First-principles data

At the SOGGA level, orthorhombic tungsten aluminum selenide WAlSe₄ (Cmmm, no. 65) shows a density of states within about 0.4 eV of the Fermi level of 0.606 states/eV per atom and a highest zone-centre vibration of the computed cell of 357.9 cm⁻¹.
According to DFT (PBEsol), tetragonal yttrium indium aluminum nitride YIn₂AlN₄ (I4̄, no. 82) has an elastic constant C33 of 184.0 GPa, an elastic constant C44 of 68.41 GPa, a Poisson's ratio (Hill average) of 0.346, a longitudinal speed of sound in a polycrystal of 6.029 km/s, a transverse speed of sound in a polycrystal of 2.925 km/s and an elastic Debye temperature of 400.6 K.
At the r²SCAN+SOC level, TaV2Mo5 (I4/mmm) (on the lattice of TaNb2Mo5) shows a density of states within about 0.2 eV of the Fermi level of 0.564 states/eV per atom.
According to r2SCAN meta-GGA, orthorhombic silver bismuth sulfide AgBiS (Pnma, no. 62) has a density of 6.798 g/cm³, a mean distance to the nearest neighbour of 2.529 Å, a lattice constant a of 12.37 Å, a lattice constant b of 4.388 Å, a lattice constant c of 6.278 Å and a mean distance from the Bi site to its 4 nearest neighbours of 2.943 Å.
According to HSE06 hybrid DFT, ScGaN2 (P4mm) has a density of 5.684 g/cm³, a mean distance to the nearest neighbour of 2.095 Å, a lattice constant a of 3.115 Å, a lattice constant c of 12.89 Å and a mean distance from the Ga site to its 6 nearest neighbours of 2.167 Å.
According to Stillinger-Weber (force field), trigonal HgZn₃SSe₃ (P3m1, no. 156) has a bulk modulus of 66 GPa.
According to r2SCAN meta-GGA, orthorhombic Ba₂GaSi₅In₂ (Amm2, no. 38) has a calculated band gap of 0.00 eV.
According to r2SCAN meta-GGA, monoclinic calcium zinc oxide Ca₃ZnO₄ (Pm, no. 6) has a static permittivity of 11.5.
At the DFT (PBEsol) level, hexagonal iridium telluride Ir₂Te (P6₃/mmc, no. 194) shows an energy of formation of 0.35 eV/atom.
According to PET-MAD-S 1.6 (machine-learned potential), MgGeN2 (P3m1) (remark: without LO-TO splitting) has a top optical phonon of 851 cm-1.
According to PBEsol+D3(BJ), orthorhombic calcium zinc oxide CaZn₃O₄ (Amm2, no. 38) has a volume of 13.3 Å³/atom.
At the LAK level, tetragonal intermetallic Ti₂WPd (P4/mmm, no. 123) shows a volume of 16.4 Å³/atom.
According to r2SCAN meta-GGA, W2RhNi (Pmm2) has a density of states within about 0.2 eV of the Fermi level of 0.647 states/eV per atom, a mean Fermi velocity of 4.430 10⁵ m/s, a Drude plasma energy (mean over directions) of 5.512 eV and a resistivity times mean free path, ρλ (mean over directions) of 8.645 10⁻¹⁶ Ω m².
At the HSE06+BSE level, tetragonal YNbO₄ shows a binding energy of the lowest direct exciton of 0.951 eV, an energy of the lowest bright exciton of 4.891 eV and a refractive index at 589 nm with excitons of 2.203.
According to DFT-LDA, trigonal Rb₂Sn₂PSb (P3m1, no. 156) has a hole mass (harmonic mean over directions) of 0.300 m_e.
According to DFT (PBEsol), tetragonal tantalum copper silicide TaCuSi₂ (P4/nmm, no. 129) (constrained to the HfCuSi₂ lattice) has a density of states within about 0.2 eV of the Fermi level of 0.226 states/eV per atom.